Q: What does HSE06 on r²SCAN geometries give for an H atom (neighbours Zn at 1.74 Å (which has 4 O), Zn at 1.76 Å (4 O); nearest O at 2.41 and 2.43 Å) with the most spin in its sphere at interstitial H (charge 0; as H on metal; nearest metals Zn at 1.7 Å, Zn at 1.8 Å, Zn at 2.5 Å, Zn at 2.8 Å and Zn at 2.8 Å) in a-InZnO (In:Zn = 1:3) (remark: a learned potential made the glass; the structure isn't a minimum in HSE06; this form is never the stable one in HSE06)?
A: The local s spin magnetization inside the PAW sphere is 0.223 electrons.

Q: What does LAK on r²SCAN geometries give for a Zn atom (neighbours O at 1.90, 1.96 and 2.00 Å; nearest metal Zn at 2.56 Å; 1.77 Å from the defect) with the most spin in its sphere at an O vacancy (charge +1; the missing O was bonded to 1 In, 1 Ga and 2 Zn; nearest metals Zn at 1.8 Å, Zn at 2.1 Å, In at 2.1 Å, Ga at 2.4 Å and Zn at 3.5 Å) in amorphous In-Ga-Zn oxide (In:Ga:Zn = 1:1:2) (remark: a learned potential made the glass; it may ionize in a larger cell; this form is never the stable one in HSE06)?
A: The local s spin magnetization inside the PAW sphere is 0.048 electrons, the α minus β p-electron population in the atom's PAW sphere is 0.053 electrons and the d-orbital spin population in the atom's PAW sphere is 0.011 electrons.

Q: What does LAK on r²SCAN geometries give for an H atom (neighbours Zn at 1.62 Å (which has 3 O), Zn at 1.69 Å (3 O); nearest O at 2.75 and 2.84 Å) at an O vacancy holding one H (charge 0; as H on metal; the missing O was bonded to 1 In and 2 Zn; nearest metals Zn at 1.3 Å, Zn at 2.1 Å, In at 2.1 Å, Ga at 3.1 Å and Zn at 3.7 Å) in reduced-density amorphous InGaZnO₄ (ρ = 5.53 g cm⁻³) (remark: a learned potential made the glass; it may ionize in a larger cell; this form is never the stable one in HSE06)?
A: The local s spin magnetization inside the PAW sphere is 0.026 electrons.

Task: estimate the DFT (r2SCAN) result for a Zn atom (neighbours O at 1.92, 1.94 and 2.05 Å; nearest metal Ga at 2.70 Å; 2.34 Å from the defect) at an O vacancy (charge +1; the missing O was bonded to 1 In, 1 Ga and 1 Zn; nearest metals In at 2.3 Å, Zn at 2.3 Å, Ga at 2.6 Å, Zn at 3.2 Å and Ga at 3.6 Å) in amorphous In-Ga-Zn oxide (In:Ga:Zn = 1:3:2) (remark: a learned potential made the glass; it may ionize in a larger cell; this form is never the stable one in HSE06).
Answer: local s spin magnetization inside the PAW sphere 0.041 electrons, α minus β p-electron population in the atom's PAW sphere 0.030 electrons and d-orbital spin population in the atom's PAW sphere 0.003 electrons

Q: What does HSE06 on r²SCAN geometries give for an H atom (neighbours Ga at 1.69 Å (which has 4 O), Ga at 1.69 Å (3 O); nearest O at 2.52 and 2.60 Å) at an O vacancy holding one H (charge 0; as H on metal; the missing O was bonded to 3 Ga; nearest metals Ga at 1.7 Å, Ga at 2.0 Å, Ga at 2.2 Å, Ga at 3.0 Å and Ga at 3.4 Å) in Ga₂O₃ in the amorphous state (remark: a learned potential made the glass; this form is never the stable one in HSE06)?
A: The local s spin magnetization inside the PAW sphere is 0.028 electrons.

Q: What does LAK on r²SCAN geometries give for an In atom (neighbours O at 2.10, 2.13, 2.15, 2.15 and 2.23 Å; nearest metal Ga at 3.18 Å; 3.82 Å from the defect) at an O vacancy holding one H (charge 0; as H on metal; the missing O was bonded to 3 In and 1 Ga; nearest metals Ga at 1.8 Å, In at 2.2 Å, In at 2.4 Å, In at 2.8 Å and Ga at 3.0 Å) in amorphous In-Ga oxide (In:Ga = 1:2) (remark: a learned potential made the glass; this form is never the stable one in HSE06)?
A: The local s spin magnetization inside the PAW sphere is 0.003 electrons, the α minus β p-electron population in the atom's PAW sphere is 0.002 electrons and the d-orbital spin population in the atom's PAW sphere is 0.001 electrons.

Task: estimate the LAK on r²SCAN geometries result for a Ga atom (neighbours O at 1.82, 1.84, 1.87 and 1.88 Å; nearest metal Ga at 3.08 Å; 4.63 Å from the defect) at an O vacancy (charge +1; the missing O was bonded to 3 Ga; nearest metals Ga at 1.8 Å, Ga at 2.1 Å, Ga at 2.6 Å, Ga at 3.1 Å and Ga at 3.1 Å) in a-GaZnO (Ga:Zn = 5:1) (remark: a learned potential made the glass; this form is never the stable one in HSE06).
Answer: local s spin magnetization inside the PAW sphere 0.004 electrons, α minus β p-electron population in the atom's PAW sphere 0.003 electrons and d-orbital spin population in the atom's PAW sphere 0.000 electrons

Q: What does HSE06 on r²SCAN geometries give for a Zn atom (neighbours O at 1.98, 2.02, 2.07, 2.09 and 2.26 Å; nearest metal Zn at 2.87 Å; 4.93 Å from the defect) at an O vacancy (charge +1; the missing O was bonded to 1 In and 2 Ga; nearest metals In at 1.4 Å, Ga at 1.8 Å, Ga at 3.2 Å, Ga at 3.3 Å and Ga at 3.4 Å) in amorphous indium gallium zinc oxide with an atomic ratio of In:Ga:Zn = 1:4:1 (remark: a learned potential made the glass; this form is never the stable one in HSE06)?
A: The local s spin magnetization inside the PAW sphere is 0.003 electrons, the α minus β p-electron population in the atom's PAW sphere is 0.002 electrons and the d-orbital spin population in the atom's PAW sphere is 0.002 electrons.

Task: estimate the LAK on r²SCAN geometries result for a Zn atom (neighbours O at 1.92, 1.93 and 2.04 Å; nearest metal In at 2.88 Å; 1.83 Å from the defect) at an O vacancy (charge +1; the missing O was bonded to 3 In and 1 Zn; nearest metals Zn at 1.8 Å, In at 2.3 Å, In at 2.5 Å, In at 2.8 Å and In at 2.9 Å) in amorphous indium gallium zinc oxide with an atomic ratio of In:Ga:Zn = 5:1:6 (remark: a learned potential made the glass; it may ionize in a larger cell; this form is never the stable one in HSE06).
Answer: local s spin magnetization inside the PAW sphere 0.050 electrons, α minus β p-electron population in the atom's PAW sphere 0.045 electrons and d-orbital spin population in the atom's PAW sphere 0.002 electrons

Task: estimate the LAK on r²SCAN geometries result for an O atom (neighbours Ga at 1.81 Å (which has 3 O), In at 2.09 Å (6 O), In at 2.20 Å (6 O); 3.06 Å from the defect) at an O vacancy (charge +1; the missing O was bonded to 1 In and 2 Ga; nearest metals Ga at 1.6 Å, Ga at 1.7 Å, In at 2.6 Å, Ga at 3.3 Å and In at 3.7 Å) in a-InGaO (In:Ga = 1:5) (remark: a learned potential made the glass; this form is never the stable one in HSE06).
Answer: local s spin magnetization inside the PAW sphere 0.003 electrons and α minus β p-electron population in the atom's PAW sphere 0.047 electrons

Q: What does DFT (r2SCAN) give for an O atom (neighbours Ga at 1.90 Å (which has 3 O), Zn at 1.93 Å (4 O), Zn at 1.99 Å (4 O), Zn at 2.28 Å (5 O); 2.73 Å from the defect) at an O vacancy (charge +1; the missing O was bonded to 2 Ga and 1 Zn; nearest metals Ga at 1.8 Å, Zn at 2.2 Å, Ga at 2.3 Å, Zn at 3.1 Å and Ga at 3.1 Å) in amorphous In-Ga-Zn oxide (In:Ga:Zn = 1:3:6) (remark: a learned potential made the glass; it may ionize in a larger cell; this form is never the stable one in HSE06)?
A: The local s spin magnetization inside the PAW sphere is 0.008 electrons and the α minus β p-electron population in the atom's PAW sphere is 0.054 electrons.

Task: estimate the LAK on r²SCAN geometries result for a Ga atom (neighbours O at 1.84, 1.86, 1.87 and 1.89 Å; nearest metal In at 3.06 Å; 2.47 Å from the defect) at interstitial H (charge 0; as H on metal; nearest metals In at 1.9 Å, Ga at 2.5 Å, In at 3.0 Å, Zn at 3.2 Å and In at 3.3 Å) in amorphous indium gallium zinc oxide with an atomic ratio of In:Ga:Zn = 2:1:1 (remark: a learned potential made the glass; the structure isn't a minimum in HSE06; this form is never the stable one in HSE06).
Answer: local s spin magnetization inside the PAW sphere -0.002 electrons, α minus β p-electron population in the atom's PAW sphere -0.003 electrons and d-orbital spin population in the atom's PAW sphere 0.000 electrons

Task: estimate the DFT (r2SCAN) result for an In atom (neighbours O at 2.05, 2.09, 2.21, 2.23 and 2.35 Å; nearest metal Ga at 2.97 Å; 5.24 Å from the defect) at an O vacancy holding one H (charge 0; as H on metal; the missing O was bonded to 1 In, 2 Ga and 1 Zn; nearest metals Ga at 1.7 Å, In at 1.8 Å, Ga at 2.1 Å, Zn at 2.6 Å and Zn at 3.6 Å) in amorphous indium gallium zinc oxide with an atomic ratio of In:Ga:Zn = 1:2:1 (remark: a learned potential made the glass; this form is never the stable one in HSE06).
Answer: local s spin magnetization inside the PAW sphere 0.005 electrons, α minus β p-electron population in the atom's PAW sphere 0.003 electrons and d-orbital spin population in the atom's PAW sphere 0.000 electrons

Q: What does LAK on r²SCAN geometries give for an H atom (neighbours Zn at 1.68 Å (which has 5 O); nearest O at 2.38 and 2.49 Å) with the most spin in its sphere at interstitial H (charge 0; as H on metal; nearest metals Zn at 1.7 Å, Zn at 2.4 Å, Ga at 2.6 Å, Zn at 2.9 Å and Ga at 3.0 Å) in a-GaZnO (Ga:Zn = 1:1) (remark: a learned potential made the glass; this form is never the stable one in HSE06)?
A: The local s spin magnetization inside the PAW sphere is 0.236 electrons.

Q: What does DFT (r2SCAN) give for an O atom (neighbours Ga at 1.81 Å (which has 3 O), Zn at 1.94 Å (4 O), Zn at 2.02 Å (4 O); 2.66 Å from the defect) at an O vacancy (charge +1; the missing O was bonded to 2 Ga and 1 Zn; nearest metals Ga at 1.4 Å, Ga at 1.7 Å, Zn at 2.6 Å, Zn at 3.1 Å and Zn at 3.2 Å) in a-GaZnO (Ga:Zn = 1:5) (remark: a learned potential made the glass; the structure isn't a minimum in HSE06; this form is never the stable one in HSE06)?
A: The local s spin magnetization inside the PAW sphere is 0.005 electrons and the α minus β p-electron population in the atom's PAW sphere is 0.098 electrons.

Task: estimate the HSE06 on r²SCAN geometries result for an In atom (neighbours O at 2.04, 2.05, 2.06 and 2.20 Å; nearest metal In at 3.05 Å; 2.26 Å from the defect) at an O vacancy (charge +1; the missing O was bonded to 4 In; nearest metals In at 2.1 Å, In at 2.3 Å, In at 2.4 Å, In at 2.4 Å and Zn at 3.3 Å) in a-InZnO (In:Zn = 1:1) (remark: a learned potential made the glass; it may ionize in a larger cell; this form is never the stable one in HSE06).
Answer: local s spin magnetization inside the PAW sphere 0.021 electrons, α minus β p-electron population in the atom's PAW sphere 0.015 electrons and d-orbital spin population in the atom's PAW sphere 0.006 electrons

Q: What does DFT (r2SCAN) give for a Ga atom (neighbours O at 1.81, 1.82 and 2.00 Å; nearest metal Ga at 2.65 Å; 2.53 Å from the defect) with the most spin in its sphere at an O vacancy holding one H (charge 0; as H on metal; the missing O was bonded to 2 Ga and 2 Zn; nearest metals Zn at 1.7 Å, Ga at 2.1 Å, Zn at 2.4 Å, Ga at 2.5 Å and Ga at 3.5 Å) in amorphous Ga-Zn oxide (Ga:Zn = 2:1) (remark: a learned potential made the glass; this form is never the stable one in HSE06)?
A: The local s spin magnetization inside the PAW sphere is 0.081 electrons, the α minus β p-electron population in the atom's PAW sphere is 0.082 electrons and the d-orbital spin population in the atom's PAW sphere is 0.017 electrons.

Q: What does LAK on r²SCAN geometries give for an In atom (neighbours O at 2.10, 2.12, 2.13 and 2.20 Å; nearest metal Ga at 3.13 Å; 2.39 Å from the defect) at an O vacancy (charge +1; the missing O was bonded to 2 In and 1 Ga; nearest metals Ga at 2.0 Å, In at 2.3 Å, In at 2.4 Å, Ga at 2.9 Å and In at 3.5 Å) in a-InGaO (In:Ga = 3:1) (remark: a learned potential made the glass; it may ionize in a larger cell; this form is never the stable one in HSE06)?
A: The local s spin magnetization inside the PAW sphere is 0.015 electrons, the α minus β p-electron population in the atom's PAW sphere is 0.005 electrons and the d-orbital spin population in the atom's PAW sphere is 0.003 electrons.

Q: What does LAK on r²SCAN geometries give for an In atom (neighbours O at 2.07, 2.17, 2.18, 2.19 and 2.40 Å; H at 1.91 Å; nearest metal Zn at 3.05 Å; 1.91 Å from the defect) at interstitial H (charge 0; as H on metal; nearest metals In at 1.9 Å, Ga at 2.0 Å, Zn at 2.4 Å, In at 3.5 Å and Zn at 3.6 Å) in amorphous indium gallium zinc oxide with an atomic ratio of In:Ga:Zn = 3:1:1 (remark: a learned potential made the glass; the structure isn't a minimum in HSE06; this form is never the stable one in HSE06)?
A: The local s spin magnetization inside the PAW sphere is -0.009 electrons, the α minus β p-electron population in the atom's PAW sphere is -0.003 electrons and the d-orbital spin population in the atom's PAW sphere is 0.018 electrons.

Q: What does LAK on r²SCAN geometries give for an H atom (neighbours Ga at 1.57 Å (which has 3 O), Zn at 1.93 Å (4 O); nearest O at 2.43 and 2.63 Å) at an O vacancy holding one H (charge 0; as H on metal; the missing O was bonded to 1 Ga and 3 Zn; nearest metals Zn at 1.7 Å, Ga at 1.8 Å, Zn at 2.0 Å, In at 3.2 Å and Ga at 3.5 Å) in amorphous indium gallium zinc oxide with an atomic ratio of In:Ga:Zn = 3:2:1 (remark: a learned potential made the glass; this form is never the stable one in HSE06)?
A: The local s spin magnetization inside the PAW sphere is 0.001 electrons.

Task: estimate the DFT (r2SCAN) result for an In atom (neighbours O at 2.13, 2.16, 2.19, 2.25, 2.26 and 2.38 Å; nearest metal Zn at 3.10 Å; 4.49 Å from the defect) at an O vacancy (charge +1; the missing O was bonded to 2 In, 1 Ga and 1 Zn; nearest metals Ga at 1.8 Å, Zn at 1.9 Å, In at 2.7 Å, In at 2.8 Å and Zn at 3.3 Å) in amorphous indium gallium zinc oxide with an atomic ratio of In:Ga:Zn = 2:1:2 (remark: a learned potential made the glass; this form is never the stable one in HSE06).
Answer: local s spin magnetization inside the PAW sphere 0.003 electrons, α minus β p-electron population in the atom's PAW sphere 0.001 electrons and d-orbital spin population in the atom's PAW sphere 0.001 electrons